Relaxed structures from a DFT study of Ge on Si's site next to interstitial H in SiO2 (P3221)

They can include metastable forms and reference structures, such as a clean host or a free molecule. Learned potentials proposed many of the starting structures, and made any amorphous part.

A periodic cell (GeHO96Si47, charge -1), relaxed in HSE06:
145
Lattice="-12.2981 4.2602 0 -2.4596 -12.7805 0 7.3788 4.2602 10.8321" pbc="T T T"
Si -6.185 -10.535 0.032
Si -3.629 -6.231 0.001
H -14.033 -5.128 0.045
Si -6.109 -1.989 0.016
Si -8.552 -6.252 0.054
Ge -13.323 -7.603 0.649
O -7.045 -6.012 0.586
O -9.562 -1.792 0.638
O -7.127 2.516 0.612
O -2.178 -5.993 0.66
O -4.659 -1.755 0.665
O -12.101 2.381 0.745
O -4.866 -10.125 0.821
O -11.978 -6.31 0.828
O -2.362 -10.612 0.952
O -2.247 -2.644 1.077
O -12.006 -2.538 1.136
O -4.75 1.608 1.099
O -9.577 1.815 1.073
O -4.617 -6.745 1.172
O -7.11 -2.451 1.192
O -9.413 -6.727 1.323
Si -3.696 -10.642 1.796
Si -6.083 -6.503 1.788
Si -1.155 -6.537 1.784
Si -8.577 -2.253 1.824
Si -3.637 -2.285 1.791
Si -10.978 1.997 1.831
Si -6.156 1.974 1.775
Si -10.905 -6.591 1.951
O -6.623 -7.872 2.436
O -1.685 -7.899 2.448
O -6.738 0.633 2.438
O -1.625 0.678 2.397
O -9.057 -3.637 2.48
O -4.188 -3.618 2.493
O -11.396 0.579 2.486
O -11.227 -7.987 2.737
O -1.015 -5.42 2.948
O -3.447 -1.144 2.909
O -5.986 3.09 2.922
O -6.043 -5.384 2.954
O 1.458 -1.211 3.048
O -8.559 -1.134 2.989
O -3.605 -9.631 3.057
O -10.887 -5.414 3.074
Si -7.533 -8.544 3.582
Si -2.609 -8.507 3.615
Si -5.124 -4.254 3.637
Si -0.076 -4.293 3.61
Si -7.624 0.01 3.626
Si -2.525 0.007 3.552
Si -9.94 -4.274 3.672
Si -9.937 4.228 3.687
O -3.524 -7.333 4.222
O -1.016 -3.138 4.226
O -3.494 1.1 4.23
O 1.403 1.169 4.193
O -8.488 -7.45 4.274
O -6.058 -3.12 4.293
O -8.539 1.149 4.298
O -10.833 -3.136 4.375
O -6.65 -0.611 4.747
O -1.571 -0.625 4.693
O -4.111 3.601 4.713
O -1.674 -9.126 4.779
O -8.955 -4.903 4.785
O -4.192 -4.882 4.793
O 0.819 -4.905 4.805
O -9.204 3.615 4.987
Si -8.518 -6.315 5.416
Si -3.613 -6.253 5.403
Si -6.102 -1.965 5.423
Si -1.115 -2.011 5.376
Si -3.61 2.224 5.378
Si 1.306 2.255 5.383
Si 1.346 -6.254 5.504
Si -8.595 2.227 5.5
O -7.045 -6.139 6.026
O -2.152 -6.003 6.028
O -4.627 -1.684 6.001
O -7.11 2.528 6.041
O 0.312 -1.797 6.09
O -2.183 2.455 6.079
O 2.744 2.49 6.071
O -9.536 -1.711 6.21
O -2.183 -2.483 6.483
O -4.657 1.735 6.502
O 0.29 1.72 6.519
O -4.578 -6.834 6.554
O 0.295 -6.731 6.632
O -7.067 -2.436 6.618
O -7.087 6.023 6.579
O 2.753 -2.599 6.675
Si -3.631 -2.241 7.148
Si -6.036 -6.603 7.192
Si -1.183 -6.497 7.217
Si -6.094 1.995 7.173
Si -1.146 1.953 7.206
Si 3.762 2.023 7.23
Si 1.293 -2.279 7.277
Si -8.488 -2.216 7.34
O -4.183 -3.642 7.704
O -6.678 0.634 7.771
O -4.086 4.798 7.846
O -1.692 -7.885 7.852
O -8.983 -3.632 7.929
O -1.632 0.576 7.88
O 3.244 0.669 7.926
O 0.718 -3.619 7.951
O -5.977 -5.469 8.314
O -3.512 -1.163 8.335
O -1.184 -5.366 8.363
O 1.383 -1.116 8.39
O -5.989 3.091 8.352
O -1.049 3.079 8.355
O 3.851 3.173 8.358
O 3.896 -5.4 8.531
Si -5.081 -4.256 8.907
Si -2.609 -0.031 9.022
Si -5.049 4.221 9.001
Si -0.152 4.241 9.004
Si 2.348 -8.514 9.055
Si -0.263 -4.249 9.063
Si 2.296 0.025 9.06
Si -7.5 0.097 9.06
O -6.007 -3.191 9.621
O 3.774 -3.019 9.61
O -3.53 1.147 9.615
O -5.977 5.385 9.61
O 1.44 -7.356 9.698
O -1.186 -3.11 9.718
O 1.327 1.143 9.697
O -1.116 5.341 9.656
O -4.044 -4.908 9.985
O 0.611 -4.923 10.227
O -1.725 -0.627 10.233
O 3.216 -0.566 10.243
O -6.43 -0.201 10.198
O -4.152 3.612 10.19
O 0.787 3.645 10.17
O 5.681 3.579 10.223
Si -1.177 6.529 10.746
Si -3.631 2.221 10.81
Si 6.183 2.174 10.826

A periodic cell (GeHO96Si47, charge +1), relaxed in HSE06:
145
Lattice="-12.2981 4.2602 0 -2.4596 -12.7805 0 7.3788 4.2602 10.8321" pbc="T T T"
Si -3.649 -6.232 0.003
Si -1.169 -1.93 0.024
O -4.656 -10.278 0.606
O -7.071 -6.054 0.623
O -2.17 -6.047 0.61
O -9.513 -1.767 0.639
O -4.625 -1.741 0.632
O -11.965 -5.964 0.721
O -7.128 2.504 0.661
O -12.066 2.763 0.755
H 0.18 0.424 0.955
O -2.29 -11.374 1.073
O -11.987 -2.448 1.15
O -9.626 1.782 1.074
O -4.65 1.792 1.132
O -9.522 -6.779 1.151
O -4.618 -6.756 1.179
O -7.064 -2.492 1.161
O -2.177 -2.456 1.161
Si -3.759 -10.815 1.804
Si -6.083 -6.527 1.806
Si -1.15 -6.494 1.776
Si -8.517 -2.256 1.807
Si -3.647 -2.264 1.8
Si -6.101 2.012 1.801
Si -11.022 2.056 1.81
Si -10.938 -6.533 1.853
O -11.507 -7.913 2.447
O -1.599 -7.894 2.434
O -4.152 -3.659 2.419
O 0.693 -3.586 2.371
O -6.589 0.624 2.444
O -6.585 -7.911 2.461
O -9.035 -3.637 2.453
O -1.816 0.617 2.455
O -3.393 -9.694 2.852
O -1.123 -5.369 2.931
O -10.864 -5.431 3.014
O -6.039 -5.395 2.952
O -3.605 -1.18 3
O -8.455 -1.133 2.965
O 1.425 -1.148 3.013
O -6.019 3.129 2.959
Si -7.538 -8.521 3.612
Si -2.537 -8.521 3.575
Si -9.95 -4.252 3.627
Si -5.077 -4.275 3.592
Si -0.174 -4.241 3.573
Si -7.513 0.001 3.611
Si -2.702 -0.032 3.658
Si -9.937 4.256 3.651
O -8.475 -7.374 4.241
O -3.53 -7.421 4.186
O -10.911 -3.125 4.248
O -5.981 -3.128 4.266
O -1.082 -3.107 4.262
O -3.618 1.109 4.313
O 1.405 1.137 4.255
O -8.435 1.15 4.263
O -4.134 -4.926 4.727
O 0.805 -4.873 4.686
O -1.654 -9.156 4.756
O -9.017 -4.859 4.792
O -6.571 -0.621 4.761
O -1.68 -0.611 4.753
O -4.161 3.622 4.777
O -8.995 3.653 4.801
Si -8.524 -6.26 5.409
Si -3.608 -6.307 5.356
Si 1.31 -6.237 5.377
Si -6.059 -2 5.412
Si -1.131 -1.977 5.409
Si -8.507 2.253 5.437
Si 1.315 2.251 5.423
Si -3.645 2.257 5.455
O -2.16 -6.059 6.008
O -7.057 -6.045 6.031
O -9.535 -1.73 6.029
O 0.327 -1.715 6.033
O -2.164 2.485 6.039
O -4.606 -1.751 6.066
O -7.065 2.482 6.107
O 2.764 2.49 6.071
O -4.607 -6.842 6.503
O 0.306 -6.715 6.545
O -7.077 -2.476 6.571
O -2.122 -2.451 6.586
O 2.764 -2.498 6.577
O 0.291 1.754 6.561
O -7.064 6.026 6.574
O -4.611 1.795 6.659
Si -6.047 -6.579 7.162
Si -1.155 -6.513 7.185
Si -8.541 -2.233 7.191
Si -3.586 -2.247 7.209
Si 1.309 -2.23 7.209
Si -1.161 2.003 7.21
Si 3.779 1.995 7.221
Si -6.073 2.029 7.291
O -4.064 -3.668 7.803
O 0.758 -3.609 7.829
O -4.137 4.848 7.828
O -1.651 -7.893 7.852
O 3.234 -7.865 7.852
O -1.689 0.628 7.864
O 3.269 0.621 7.882
O -6.577 0.648 7.958
O -5.928 -5.466 8.325
O -1.11 -5.379 8.333
O 3.817 -5.375 8.359
O -3.55 -1.159 8.407
O 1.383 -1.121 8.376
O -1.079 3.136 8.355
O 3.851 3.119 8.377
O -6.03 3.167 8.437
Si -5.007 -4.309 8.927
Si 2.295 -8.494 8.998
Si -0.176 -4.24 8.978
Si -2.605 -0.002 9.03
Si 2.306 0.023 9.03
Si -7.619 0.057 9.03
Si -5.034 4.28 9.039
Si -0.142 4.274 9.002
O -6.027 -3.164 9.481
O 1.341 -7.368 9.637
O -1.112 -3.114 9.643
O 3.735 -3.058 9.633
O 1.367 1.174 9.647
O -1.078 5.429 9.629
O -3.548 1.124 9.686
O -5.879 5.467 9.732
O 0.762 -4.863 10.138
O -4.137 -4.85 10.168
O -1.67 -0.622 10.189
O 3.214 -0.578 10.224
O -4.073 3.65 10.163
O 0.768 3.66 10.184
O 5.691 3.698 10.184
O -6.799 -0.542 10.317
Ge -6.027 -1.996 10.719
Si 1.248 -6.245 10.783
Si -1.149 -2.008 10.815
Si -3.587 2.268 10.824
Si 1.296 2.279 10.82
Si -1.177 6.529 10.8

A periodic cell (GeHO96Si47, net moment 1 μB), relaxed in HSE06:
145
Lattice="-12.2981 4.2602 0 -2.4596 -12.7805 0 7.3788 4.2602 10.8321" pbc="T T T"
Si -6.16 -10.54 0.012
Si -8.509 -6.253 0.04
Si -6.085 -1.997 0.012
H -1.835 -9.232 0.143
Ge -13.269 -7.398 0.514
O -7.016 -6.011 0.593
O -2.16 -6.004 0.633
O -7.12 2.509 0.633
O -9.549 -1.78 0.654
O -4.625 -1.782 0.652
O -12.035 2.514 0.686
O -4.788 -10.199 0.76
O -11.914 -6.297 0.784
O -2.317 -10.695 1.087
O -2.177 -2.564 1.122
O -11.998 -2.538 1.147
O -4.713 1.641 1.111
O -9.57 1.761 1.098
O -4.593 -6.748 1.181
O -7.087 -2.46 1.187
O -9.386 -6.746 1.302
Si -6.058 -6.503 1.799
Si -1.156 -6.539 1.778
Si -8.55 -2.253 1.825
Si -3.611 -2.283 1.8
Si -10.989 2.001 1.807
Si -6.128 1.976 1.788
Si -3.726 -10.692 1.852
Si -10.848 -6.595 1.954
O -6.6 -7.873 2.444
O -1.698 -7.921 2.407
O -6.692 0.626 2.448
O -9.04 -3.64 2.475
O -4.133 -3.639 2.485
O -11.49 0.626 2.464
O -1.649 0.645 2.451
O -11.277 -7.985 2.67
O -3.494 -1.149 2.938
O 1.438 -1.118 2.944
O -5.978 3.099 2.929
O -10.874 -5.411 3.046
O -6.016 -5.381 2.959
O -1.043 -5.433 2.952
O -8.52 -1.141 2.995
O -3.626 -9.624 3.051
Si -7.523 -8.536 3.587
Si -2.613 -8.501 3.602
Si -5.088 -4.251 3.632
Si -0.122 -4.29 3.61
Si -7.585 0.002 3.632
Si -2.572 -0.015 3.604
Si -9.932 -4.263 3.664
Si -9.938 4.236 3.689
O -3.506 -7.314 4.204
O 1.413 1.179 4.192
O -8.494 -7.436 4.252
O -1.064 -3.156 4.255
O -10.849 -3.135 4.347
O -6.02 -3.105 4.272
O -8.511 1.142 4.292
O -3.52 1.105 4.262
O -1.617 -0.645 4.74
O -4.116 3.614 4.733
O -1.674 -9.126 4.758
O -8.968 -4.901 4.787
O -4.18 -4.874 4.811
O 0.822 -4.895 4.767
O -6.618 -0.608 4.767
O -9.19 3.595 4.949
Si -8.524 -6.314 5.41
Si -3.605 -6.254 5.403
Si -6.08 -1.975 5.424
Si -1.129 -2.028 5.407
Si -3.615 2.24 5.405
Si 1.306 2.267 5.387
Si 1.343 -6.245 5.472
Si -8.575 2.216 5.495
O -7.05 -6.147 6.022
O -4.613 -1.717 6.038
O -2.155 -6.005 6.051
O 0.322 -1.807 6.069
O -7.103 2.533 6.055
O -2.177 2.467 6.085
O 2.748 2.498 6.062
O -9.526 -1.707 6.158
O -4.581 -6.862 6.534
O -2.161 -2.503 6.547
O 0.29 1.727 6.516
O -4.647 1.762 6.545
O 0.305 -6.716 6.612
O -7.063 -2.46 6.605
O -7.089 6.012 6.57
O 2.763 -2.595 6.666
Si -6.04 -6.643 7.169
Si -1.166 -6.503 7.223
Si -3.615 -2.25 7.188
Si -6.094 2.009 7.199
Si -1.143 1.96 7.213
Si 3.76 2.012 7.222
Si 1.299 -2.285 7.265
Si -8.498 -2.224 7.296
O -1.665 -7.899 7.85
O -4.158 -3.655 7.766
O -6.664 0.633 7.786
O -4.098 4.774 7.841
O -9.009 -3.631 7.892
O 0.73 -3.634 7.926
O -1.636 0.58 7.881
O 3.235 0.651 7.899
O -5.962 -5.513 8.306
O -1.158 -5.386 8.387
O -3.514 -1.169 8.374
O 1.377 -1.129 8.385
O -6.013 3.098 8.388
O -1.037 3.08 8.367
O 3.85 3.149 8.361
O 3.888 -5.411 8.495
Si -5.066 -4.329 8.904
Si 2.332 -8.511 9.028
Si -2.596 -0.027 9.034
Si 2.296 0.016 9.045
Si -7.518 0.082 9.039
Si -5.052 4.221 9.02
Si -0.126 4.238 9.006
Si -0.229 -4.258 9.058
O -6.054 -3.255 9.597
O 3.769 -3.054 9.629
O -3.519 1.141 9.641
O -5.949 5.407 9.64
O -1.085 5.362 9.644
O 1.41 -7.362 9.669
O -1.153 -3.117 9.713
O 1.338 1.141 9.686
O -4.12 -4.912 10.091
O 0.667 -4.908 10.224
O -1.703 -0.631 10.237
O 3.225 -0.579 10.222
O -6.441 -0.281 10.171
O -4.142 3.615 10.201
O 0.806 3.646 10.181
O 5.694 3.62 10.2
Si 3.756 -1.974 10.828
Si -3.616 2.227 10.825
Si 6.213 2.231 10.822
Si -1.166 6.495 10.78

A periodic cell (GeHO96Si47, charge -1), relaxed in HSE06:
145
Lattice="-12.2981 4.2602 0 -2.4596 -12.7805 0 7.3788 4.2602 10.8321" pbc="T T T"
Si -6.088 -10.524 0.021
Si -8.644 -6.297 0.014
Si -1.204 -1.982 0.048
H -14.268 -7.302 0.369
O -4.627 -10.298 0.642
O -2.245 -5.978 0.571
O -7.203 -6.079 0.7
O -9.615 -1.797 0.658
O -4.696 -1.773 0.665
O -12.047 2.472 0.694
O -7.059 2.563 0.675
O -12.096 -2.609 0.946
O -9.706 -6.782 1.105
O -4.696 -6.721 1.139
O -12.255 -5.866 1.076
O -7.148 -2.549 1.097
O -9.529 1.844 1.12
O -2.236 -2.464 1.192
O -4.632 1.771 1.19
O -2.323 -11.57 1.279
Si -1.203 -6.541 1.666
Si -3.669 -10.922 1.798
Si -6.144 -6.556 1.813
Si -8.583 -2.3 1.785
Si -3.705 -2.293 1.828
Si -10.975 1.999 1.797
Si -6.083 2.018 1.833
Si -11.095 -6.526 1.907
O -1.774 -7.85 2.37
O -9.077 -3.679 2.448
O -4.211 -3.702 2.426
O -11.376 0.549 2.375
O -6.628 0.628 2.437
O -11.5 -7.977 2.5
O -6.584 -7.959 2.469
O -2.005 0.643 2.501
O -0.999 -5.421 2.812
O -3.461 -9.777 2.93
O -8.472 -1.168 2.929
O -6.079 -5.452 2.985
O -3.696 -1.239 3.047
O 1.366 -1.21 3.018
O -6.007 3.102 3.028
O -10.777 -5.564 3.175
Si -2.586 -8.582 3.537
Si -0.065 -4.312 3.494
Si -5.107 -4.336 3.613
Si -7.54 -0.034 3.59
Si -9.999 4.211 3.636
Si -7.497 -8.558 3.658
Si -9.923 -4.315 3.67
Si -2.776 -0.078 3.687
O -0.98 -3.129 4.08
O -3.558 -7.526 4.289
O -8.375 -7.384 4.321
O -10.893 -3.181 4.276
O -6.038 -3.215 4.295
O -8.47 1.086 4.272
O 1.383 1.086 4.316
O -3.713 0.986 4.445
O -1.528 -9.128 4.629
O -4.133 -4.995 4.716
O 0.802 -4.935 4.703
O -6.597 -0.686 4.719
O -8.918 -4.834 4.822
O -1.736 -0.713 4.75
O -9.066 3.589 4.799
O -4.096 3.566 4.79
Si -1.151 -2.105 5.308
Si -3.606 -6.357 5.399
Si 1.334 -6.286 5.393
Si -6.084 -2.046 5.406
Si -8.548 2.21 5.427
Si 1.393 2.305 5.366
Si -8.448 -6.238 5.455
Si -3.65 2.192 5.506
O -2.139 -6.093 6.012
O -9.509 -1.773 6.025
O -4.609 -1.809 5.983
O 0.255 -1.819 6.04
O 2.854 2.521 6.008
O -6.998 -5.985 6.097
O -2.162 2.38 6.084
O -7.099 2.459 6.077
O -2.183 -2.779 6.347
O -4.582 -6.79 6.61
O 0.336 -6.731 6.575
O -7.069 -2.462 6.613
O 2.727 -2.543 6.569
O 0.384 1.97 6.57
O -7.009 6.056 6.609
O -4.644 1.823 6.712
Si -3.529 -2.279 7.084
Si -1.128 -6.505 7.198
Si 1.28 -2.253 7.208
Si -8.534 -2.217 7.237
Si 3.813 2.032 7.206
Si -1.068 2.101 7.233
Si -6.017 -6.478 7.276
Si -6.128 2.027 7.291
O 3.266 0.659 7.848
O -1.591 -7.873 7.901
O 3.246 -7.851 7.901
O 0.78 -3.603 7.915
O -4.104 -3.503 7.935
O -3.156 -0.976 7.928
O -4.153 4.951 7.917
O -6.649 0.67 7.96
O -1.328 0.739 8.021
O -1.094 -5.363 8.332
O 3.753 -5.321 8.347
O 1.36 -1.071 8.302
O -1.119 3.3 8.309
O -5.915 -5.343 8.405
O 3.85 3.15 8.366
O -6.083 3.209 8.389
Si -2.463 0.052 8.933
Si 2.307 -8.492 9.042
Si -0.171 -4.253 9.038
Si 2.282 0.06 8.977
Si -5.108 4.308 9.043
Si -0.139 4.348 9.026
Si 4.648 -4.201 9.096
Si -5.067 -4.136 9.081
O -3.434 1.219 9.497
O 3.654 -3.019 9.592
O 1.349 1.22 9.59
O 1.336 -7.384 9.689
O -1.134 -3.137 9.674
O -6.047 5.421 9.72
O -1.035 5.52 9.655
O -6.003 -3.04 9.755
Ge -5.184 -1.308 10.132
O 0.743 -4.895 10.201
O -4.072 -4.775 10.193
O -1.734 -0.647 10.186
O 3.143 -0.547 10.196
O -4.16 3.646 10.167
O 0.716 3.666 10.213
O 5.677 3.652 10.21
O -6.842 -0.506 10.34
Si -3.636 2.235 10.733
Si 3.662 -1.951 10.794
Si 1.246 2.269 10.808
Si -1.125 6.626 10.827
